Computed values

According to r2SCAN+rVV10, a parallel-plate capacitor of wurtzite-type ZnO(0001) with both Ag(111) plates grounded (8 cation planes thick, fcc Ag strained to fit the film, abrupt single-domain model, planes counted from the interface that the polarization points away from) (remark: not checked against measurements) has an average Bader charge of the cations in cation plane 1 of 1.25 e, an average Bader charge of the cations in cation plane 2 of 1.27 e, an average Bader charge of the cations in cation plane 3 of 1.27 e, an average Bader charge of the cations in cation plane 4 of 1.27 e, an average Bader charge of the cations in cation plane 5 of 1.27 e and an average Bader charge of the cations in cation plane 6 of 1.27 e.
At the r2SCAN+rVV10 level, a shorted capacitor of polar (Pca21) Hf0.5Zr0.5O2 (001) between N-ended HfN(111) electrodes (8 cation planes thick, ordered alloy, rock-salt HfN strained to fit the film, abrupt single-domain model, polarization counted from cubic fluorite, planes counted from the interface that the polarization points away from) (remark: not checked against measurements; the electrode is strained by up to 5.3%; an electrode reconstructed) shows an average Bader charge of the cations in cation plane 1 of 2.62 e, an average Bader charge of the cations in cation plane 2 of 2.67 e, an average Bader charge of the cations in cation plane 3 of 2.67 e, an average Bader charge of the cations in cation plane 4 of 2.67 e, an average Bader charge of the cations in cation plane 5 of 2.67 e and an average Bader charge of the cations in cation plane 6 of 2.67 e.
At the r2SCAN+rVV10 level, a parallel-plate capacitor of wurtzite-type Al₀.₆₇Sc₀.₃₃N(0001) with both Pt(111) plates grounded (8 cation planes thick, ordered alloy with zigzag chains of the rarer cation, fcc Pt strained to fit the film, single domain, with 1/3 F added for each outermost cation at its top interface, polarized away from the top interface, planes counted from the interface that the polarization points away from) (remark: not checked against measurements; an interface reacted) shows an average Bader charge of the cations in cation plane 1 of 2.24 e, an average Bader charge of the cations in cation plane 2 of 2.23 e, an average Bader charge of the cations in cation plane 3 of 2.22 e, an average Bader charge of the cations in cation plane 4 of 2.23 e, an average Bader charge of the cations in cation plane 5 of 2.23 e and an average Bader charge of the cations in cation plane 6 of 2.23 e.
At the r2SCAN+rVV10 level, a short-circuited TiN(111)/Hf₀.₅Zr₀.₅O₂(001)/TiN(111) capacitor with a polar Pca2_1 film and Ti-terminated electrodes (8 cation planes thick, ordered alloy, rock-salt TiN strained to fit the film, abrupt single-domain model, polarization counted from cubic fluorite, with Nb in place of the metal of the electrode's first plane at its top interface, polarized toward the top interface, planes counted from the interface that the polarization points away from) (remark: not checked against measurements) shows an average Bader charge of the cations in cation plane 1 of 2.24 e, an average Bader charge of the cations in cation plane 2 of 2.66 e, an average Bader charge of the cations in cation plane 3 of 2.67 e, an average Bader charge of the cations in cation plane 4 of 2.67 e, an average Bader charge of the cations in cation plane 5 of 2.67 e and an average Bader charge of the cations in cation plane 6 of 2.67 e.
At the r2SCAN+rVV10 level, a shorted capacitor of wurtzite AlN (0001) between HfN(110) electrodes (8 cation planes thick, rock-salt HfN strained to fit the film, abrupt single-domain model, planes counted from the interface that the polarization points away from) (remark: not checked against measurements) shows an average Bader charge of the cations in cation plane 1 of 2.39 e, an average Bader charge of the cations in cation plane 2 of 2.40 e, an average Bader charge of the cations in cation plane 3 of 2.40 e, an average Bader charge of the cations in cation plane 4 of 2.40 e, an average Bader charge of the cations in cation plane 5 of 2.40 e and an average Bader charge of the cations in cation plane 6 of 2.40 e.
At the r2SCAN+rVV10 level, a shorted capacitor of polar (Pca21) Hf0.5Zr0.5O2 (001) between W(110) electrodes (8 cation planes thick, ordered alloy, bcc W strained to fit the film, abrupt single-domain model, polarization counted from cubic fluorite, polarized from bottom to top, with one added H atom in the bottom electrode, one per 79 Å², neutral cell, planes counted from the interface that the polarization points away from) (remark: not checked against measurements) shows an average Bader charge of the cations in cation plane 1 of 2.45 e, an average Bader charge of the cations in cation plane 2 of 2.67 e, an average Bader charge of the cations in cation plane 3 of 2.67 e, an average Bader charge of the cations in cation plane 4 of 2.67 e, an average Bader charge of the cations in cation plane 5 of 2.67 e and an average Bader charge of the cations in cation plane 6 of 2.67 e.
At the r2SCAN+rVV10 level, a shorted capacitor of tetragonal (P4mm) BaTiO3 (001) between Cr(001) electrodes (17 cation planes thick, ending in BaO, bcc Cr strained to fit the film, started as one domain, polarity named as it started, planes counted from the interface that the polarization points away from) (remark: not checked against measurements; the film split into two opposed domains, so its polarization and field are only means) shows an average Bader charge of the cations in cation plane 1 of 1.44 e, an average Bader charge of the cations in cation plane 2 of 2.19 e, an average Bader charge of the cations in cation plane 3 of 1.56 e, an average Bader charge of the cations in cation plane 4 of 2.24 e, an average Bader charge of the cations in cation plane 5 of 1.56 e and an average Bader charge of the cations in cation plane 6 of 2.26 e.
At the r2SCAN+rVV10 level, a shorted capacitor of tetragonal (P4mm) PbZr0.5Ti0.5O3 (001) between Cu(001) electrodes (16 cation planes thick, ending in (Zr,Ti)O2 below and PbO above, ordered alloy, fcc Cu strained to fit the film, single domain, polarized toward the top interface, planes counted from the interface that the polarization points away from) (remark: not checked against measurements) shows an average Bader charge of the cations in cation plane 1 of 2.38 e, an average Bader charge of the cations in cation plane 2 of 1.41 e, an average Bader charge of the cations in cation plane 3 of 2.46 e, an average Bader charge of the cations in cation plane 4 of 1.40 e, an average Bader charge of the cations in cation plane 5 of 2.46 e and an average Bader charge of the cations in cation plane 6 of 1.40 e.
At the r2SCAN+rVV10 level, a short-circuited TiN(111)/Al₀.₆₇Sc₀.₃₃N(0001)/TiN(111) capacitor with a wurtzite film and Ti-terminated electrodes (8 cation planes thick, ordered alloy with zigzag chains of the rarer cation, rock-salt TiN strained to fit the film, abrupt single-domain model, with 1 N removed and 1 O added for each outermost cation at its top interface, polarized toward the top interface, planes counted from the interface that the polarization points away from) (remark: not checked against measurements; the electrode is strained by up to 5.6%) shows an average Bader charge of the cations in cation plane 1 of 2.14 e, an average Bader charge of the cations in cation plane 2 of 2.23 e, an average Bader charge of the cations in cation plane 3 of 2.23 e, an average Bader charge of the cations in cation plane 4 of 2.23 e, an average Bader charge of the cations in cation plane 5 of 2.23 e and an average Bader charge of the cations in cation plane 6 of 2.23 e.
At the r2SCAN+rVV10 level, tetragonal (P4mm) BaTiO₃(001) sandwiched between short-circuited Pt(001) electrodes (17 cation planes thick, ending in TiO2, fcc Pt strained to fit the film, abrupt single-domain model, with Al in place of all the outermost cations at its top interface, polarized toward the top interface, planes counted from the interface that the polarization points away from) (remark: not checked against measurements) shows an average Bader charge of the cations in cation plane 1 of 2.18 e, an average Bader charge of the cations in cation plane 2 of 1.57 e, an average Bader charge of the cations in cation plane 3 of 2.29 e, an average Bader charge of the cations in cation plane 4 of 1.56 e, an average Bader charge of the cations in cation plane 5 of 2.30 e and an average Bader charge of the cations in cation plane 6 of 1.56 e.
At the r2SCAN+rVV10 level, a shorted capacitor of wurtzite Al0.67Sc0.33N (0001) between Mo(110) electrodes (8 cation planes thick, ordered alloy with zigzag chains of the rarer cation, at +1% biaxial strain, bcc Mo strained to fit the film, abrupt single-domain model, planes counted from the interface that the polarization points away from) (remark: not checked against measurements) shows an average Bader charge of the cations in cation plane 1 of 2.18 e, an average Bader charge of the cations in cation plane 2 of 2.23 e, an average Bader charge of the cations in cation plane 3 of 2.23 e, an average Bader charge of the cations in cation plane 4 of 2.23 e, an average Bader charge of the cations in cation plane 5 of 2.23 e and an average Bader charge of the cations in cation plane 6 of 2.23 e.